[transition-state theory on rev-vdW-DF2//r²SCAN+rVV10 (no better than guessing on published processes)] bare Cu(111) vs. methylated amorphous SiO₂ standing in for SiOCH, σ(Si-CH₃) = 2.8 nm⁻², σ(OH) = 1.4 nm⁻², initial uptake of HfCl4 after the inhibitor butylphosphonic acid (100 Pa; a full layer wherever it stays), at 10 Pa precursor (remark: this method missed its lab check on sticking probabilities; first steps on ideal surfaces, not a film's selectivity; one patch of a glass that a learned potential made; the limits are for a further step that takes 1 s or no time; the slab may have a lower form; this approach missed its lab check on selectivity; uptake on Cu(111) is rough): lower limit of log10 of the uptake-rate ratio Cu(111)/SiOCH at 150 °C = -19.6, lower limit of log10 of the uptake-rate ratio Cu(111)/SiOCH at 250 °C = -19.1, lower limit of log10 of the uptake-rate ratio Cu(111)/SiOCH at 350 °C = -18.7, upper end of the range of log10(rate on Cu(111) / rate on SiOCH) for uptake at 150 °C = -13.1, upper end of the range of log10(rate on Cu(111) / rate on SiOCH) for uptake at 250 °C = -11.3, upper end of the range of log10(rate on Cu(111) / rate on SiOCH) for uptake at 350 °C = -10.0